At the HISS level, a (11$\bar{2}$0) slab of Sc$_2$AsSe (space group R$\bar{3}$m, No. 166) (t$_{film}$ = 7.6 Å) shows a DOS near E$_F$ (about ±0.2 eV) of 0.503 states/eV per atom.

At the r²SCAN+SOC level, a (010) slab of strontium iridium germanide (Sr$_2$IrGe) (space group Amm2, No. 38) (t$_{film}$ = 11.8 Å) shows a DOS near E$_F$ (about ±0.2 eV) of 0.622 states/eV per atom.

At the HSE level, a (100) slab of intermetallic NiBi (space group Cmcm, No. 63) (t$_{film}$ = 7.4 Å) shows a DOS near E$_F$ (about ±0.2 eV) of 0.560 states/eV per atom.

According to BEEF-vdW, a (311) slab of L12 Pd$_3$Ag (t$_{film}$ = 10.6 Å) has a DOS near E$_F$ (about ±0.2 eV) of 1.183 states/eV per atom.

At the optB86b-vdW level, a sheet of BiTeSe4 (space group P2/m) (2 layers) shows a DOS near E$_F$ (about ±0.2 eV) of 0.492 states/eV per atom.

At the HSE level, intermetallic Y$_2$CuAl$_3$ (space group P3m1, No. 156) shows a DOS near E$_F$ (about ±0.2 eV) of 0.304 states/eV per atom.

At the GGA-PBEsol level, a (110) slab of intermetallic HfMnAu$_4$ (space group P4/mmm, No. 123) (t$_{film}$ = 9.8 Å) shows a DOS near E$_F$ (about ±0.2 eV) of 0.523 states/eV per atom, a degree of spin polarisation around E$_F$ of -8.98 % and a largest single-site spin moment (m$_{max}$) of 4.051 Bohr magnetons.

According to r²SCAN, a (100) slab of TiNbGe$_2$Si$_2$ (space group C2, No. 5) (t$_{film}$ = 4.3 Å) has a DOS near E$_F$ (about ±0.2 eV) of 0.475 states/eV per atom.

According to r²SCAN+rVV10, intermetallic VCr$_7$ (space group I4/mmm, No. 139) has a DOS near E$_F$ (about ±0.2 eV) of 0.533 states/eV per atom.

At the BLYP level, a (10$\bar{1}$0) surface slab of iron germanide (Fe$_2$Ge) (thickness t ≈ 11 Å) shows a DOS near E$_F$ (about ±0.2 eV) of 0.816 states/eV per atom, a degree of spin polarisation around E$_F$ of -55.84 % and a largest single-site spin moment (m$_{max}$) of 2.455 Bohr magnetons.

At the r²SCAN level, a (11$\bar{2}$0) slab of intermetallic Ag$_2$Al$_7$ (space group P$\bar{3}$1m, No. 162) (t$_{film}$ = 5.1 Å) (remark: doubtful) shows a DOS near E$_F$ (about ±0.2 eV) of 0.276 states/eV per atom.

At the GGA-PBEsol level, a (11$\bar{2}$0) slab of intermetallic CoNi$_4$Cu$_3$ (space group P3m1, No. 156) (t$_{film}$ = 4.9 Å) shows a DOS near E$_F$ (about ±0.2 eV) of 1.317 states/eV per atom, a degree of spin polarisation around E$_F$ of -74.81 % and a largest single-site spin moment (m$_{max}$) of 1.908 Bohr magnetons.

According to r²SCAN, a (100) slab of intermetallic RhNi (space group I4$_1$/amd, No. 141) (t$_{film}$ = 5.4 Å) has a DOS near E$_F$ (about ±0.2 eV) of 1.417 states/eV per atom, a degree of spin polarisation around E$_F$ of -43.06 % and a largest single-site spin moment (m$_{max}$) of 0.929 Bohr magnetons.

At the r²SCAN+rVV10 level, a (010) slab of intermetallic La$_2$NiAu$_2$ (space group C2/m, No. 12) (t$_{film}$ = 4.0 Å) shows a DOS near E$_F$ (about ±0.2 eV) of 0.723 states/eV per atom.

At the rVV10 level, a freestanding sheet of chromium palladium telluride (Cr$_2$PdTe$_6$) (space group P$\bar{3}$1m, No. 162) (2 ML) shows a DOS near E$_F$ (about ±0.2 eV) of 0.470 states/eV per atom, a degree of spin polarisation around E$_F$ of 27.54 % and a largest single-site spin moment (m$_{max}$) of 2.813 Bohr magnetons.

According to r²SCAN, the (110) surface of Ca4Mg (space group P-421c) (9.9 Å film) (remark: doubtful) has a DOS near E$_F$ (about ±0.2 eV) of 0.996 states/eV per atom.